Simulation summary

compound; system; theory; remark; A_iso(¹³⁹La) [MHz]; lanthanum-139 axial hyperfine parameter b (with A∥ = a + 2b) [MHz]
A-type lanthanum sesquioxide; Cr incorporated on the La sublattice, charge +1, spin 1, about C3v symmetry, nucleus: La with 7 O at 2.33 to 2.69 Å, 3.38 Å from the atom with the most spin, mean of 3 alike; PBEsol on HSE06 geometries; "hardly checked against measurements for such a metal; the isotropic part lacks core polarization"; 25.1; 1.66